Simulation summary

According to r2SCAN on r2SCAN+rVV10 geometries, the reaction S-S + HCl → S-Cl + H-S of one molecule with one S-S bond in amorphous phase of GeS2 (at one 2.06 Å bond picked as typical, with the attacked S bonded to 1 S and 1 Ge, and the leaving S to 1 S and 1 Ge at an angle of 94° to the bond) (remark: the same calculation in r2SCAN+rVV10 missed its lab check on reaction energies; a learned potential made the glass) has a ΔE_rxn (vs. free molecule + empty glass, negative = favourable) of 0.55 eV.